{"compound": "[Bi(C3H4N2)(OH)(H2O)4]²⁺(aq)", "system": "pentagonal pyramidal, singlet, ligand bound by 1 ring N, protonated at ring N; ligand, in any protonation state: pyrazole", "method": "B3LYP-D4/C-PCM with 12 explicit outer waters", "mean bond length from Bi to the ligand's ring N [Å]": 2.477, "mean bond length from Bi to hydroxide [Å]": 2.133, "mean bond length from Bi to water [Å]": 2.519, "number of hydrogen bonds donated to the outer waters": 9, "number of hydrogen bonds accepted from the outer waters": 2}